When Sc2Se3 [#148] (T = 600 K) is calculated with r²SCAN, the a-axis phonon thermal conductivity κph is 2.4 W/m·K, the phonon thermal conductivity along b is 2.4 W/m·K and the c-axis lattice thermal conductivity is 1.7 W/m·K. We ran r2SCAN and HSE06 on La3MnAlS7 [P63] and found that its frequency of the most intense IR-active phonon is 137 cm^-1, its IR intensity of the most intense mode is 944 km/mol, its sum of infrared (IR) band intensities is 6371 km/mol and its highest polar LO phonon frequency is 495 cm^-1.